Computed values

formula & space group & case & method & remark & calculated smallest direct gap [eV] & experiment \\
\hline
TaOBrI & - & sheet & HSE06 & - & 1.981 & - \\
SnHfSiO$_6$ & No. 3 & on the lattice of SnGeSiO6 & mBJ & - & 5.894 & - \\
RbAuSe & No. 63 & +2.4% biaxial strain in the (100) plane & HSE06@PBE & - & 2.821 & - \\
PbCdS2O6 & Pm & - & PBE & - & 3.245 & - \\
BiSb$_3$SeTe$_5$ & No. 8 & -3% biaxial strain in the (001) plane, other dimensions held & HSE03 & - & 0.298 & - \\
barium aluminum tantalate & No. 225 & - & GW (G0W0 from PBE) & - & 5.138 & - \\
BiAlO$_3$ & No. 160 & -1% biaxial strain in the (0001) plane & vdW-DF & - & 3.098 & - \\
aluminium tantalate & No. 65 & +1.8% shear strain between [100] and [001] & WC & - & 1.771 & - \\
SrLaScO$_4$ & No. 107 & - & r2SCAN+rVV10 & - & 3.773 & - \\
GaAlAsSb & No. 156 & -0.8% uniaxial strain along [0001] & WC & doubtful: the gap is so narrow that the bands may be crossed or inverted & 0.115 & - \\
Al$_7$InN$_4$P$_4$ & No. 8 & - & LDA & - & 0.380 & - \\
Cs2S3 & Cmc21 & - & r2SCAN & - & 1.736 & - \\
ScInGa2O6 & Cm & +3% biaxial strain in the (001) plane & PBE & - & 2.010 & - \\
SnGeSi2O8 & C2 & -3% biaxial strain in the (001) plane & HSE06@PBE & - & 5.137 & - \\
Sc$_2$Ge$_2$Te$_5$ & No. 164 & - & GLLB-SC & - & 1.204 & - \\
SnSi$_5$Ge$_6$ & No. 6 & +1.8% shear strain between [010] and [100] & GFN1-xTB (tight binding) & - & 0.380 & - \\
LaSnScTiO$_6$ & No. 216 & - & AM05 & - & 2.490 & - \\
zinc-blende aluminum antimonide & - & +1.5% biaxial strain in the (111) plane & GW (G0W0 from PBE) & - & 1.890 & unstrained AlSb (zincblende, F-43m): smallest direct gap = 2.22 eV (298 K, electroreflectance) \\
Ba$_4$Hf$_3$ZrS$_{12}$ & No. 2 & - & HSE06@PBE & - & 2.156 & - \\
LuAgH2F2 & R3m & - & PBE0@PBE & - & 4.916 & - \\
cuprous iodide & No. 156 & - & TPSS & - & 1.683 & CuI (F-43m): band gap = 3.0 eV \\
GeSi3 & P2/m & -2.4% biaxial strain in the (100) plane, other dimensions held & r2SCAN & - & 0.538 & - \\
InGaO$_3$ & No. 8 & - & GLLB-SC & - & 3.566 & InGaO3 (β-Ga2O3 type, C2/m): band gap = 3.3 eV (approximate) \\
Na$_2$H$_3$CO$_4$F & No. 11 & +2% biaxial strain in the (010) plane & HSE06@PBE & - & 7.066 & - \\